Ti3VO8 (C222) by r2SCAN+U -> avg. Bader vol. (Ti) 6.9 Å³, avg. Bader vol. (V) 6.9 Å³, avg. Bader vol. (O) 13.7 Å³
LaSc (P4/mmm) by r2SCAN -> PDOS(EF) of lanthanum 5d orbitals per eV per atom of La 0.83, PDOS(EF) of lanthanum 4f orbitals per eV per atom of La 0.11, PDOS(EF) of scandium 3d orbitals per eV per atom of Sc 1.03
NbMnB₂ (niobium manganese boride) (Pnma, no. 62) by r2SCAN -> elastic modulus c11 503 GPa, elastic modulus c12 137 GPa, elastic modulus c13 113 GPa, elastic modulus c22 501 GPa, elastic modulus c23 141 GPa, elastic modulus c33 505 GPa
Rb2WCl2F4 (C2/m) by r2SCAN+U -> per-atom electron population of the occupied Rb(4p) states 6.0, centre of gravity of the occupied Rb 4p states with respect to the top of the valence band -9.77 eV, per-atom electron population of the occupied W(5d) states 3.4, centre of gravity of the occupied W 5d states with respect to the top of the valence band -3.70 eV, per-atom electron population of the occupied Cl(3p) states 5.6, centre of gravity of the occupied Cl 3p states with respect to the top of the valence band -2.66 eV